Computed values

Q: What does r2SCAN+rVV10 give for Cd<sub>4</sub>CaO<sub>5</sub> (P-6m2, #187)?
A: The ρ is 6.17 g/cc, the energy above the lowest-energy combination of other phases is 90 meV per atom and the cohesive energy is 3.79 eV per atom.

Task: estimate the r2SCAN+U result for VMn<sub>5</sub>O<sub>8</sub> (C2/m, #12).
Answer: net spin moment 0.29 μB per atom

Q: What does r2SCAN give for Ta4Pd (Fmmm)?
A: The net spin moment is 0.00 μB per atom.

Q: What does r2SCAN give for Ni<sub>3</sub>SrB (Imma, #74)?
A: The compression modulus is 106 GPa.

Task: estimate the r2SCAN+rVV10 result for CsCl-type Mg<sub>0.5</sub>Hg<sub>0.5</sub>.
Answer: ρ 9.25 g/cc, cohesive energy 1.52 eV per atom and total DOS at the Fermi energy 0.306 per eV per atom

Task: estimate the r2SCAN result for a neutral vacancy on the Mn sublattice in Pt<sub>2</sub>MnTa (P4/mmm, #123) (μ_Mn at the Mn-rich limit).
Answer: formation energy E<sub>f</sub> 2.24 eV

Task: estimate the r2SCANh result for NbZrO<sub>4</sub>F (P222<sub>1</sub>, #17).
Answer: net spin moment 0.00 μB per atom

Q: What does r2SCAN give for Ru<sub>4</sub>ZnO<sub>10</sub> (P4<sub>2</sub>/mnm, #136)?
A: The max. atomic moment is 1.09 μB, the saturation magnetization is 0.00 T, the magnitude of the spin polarization at the Fermi level is 0.00 % and the ferromagnetic stabilization energy relative to the lowest competing magnetic order is -81 meV per magnetic atom.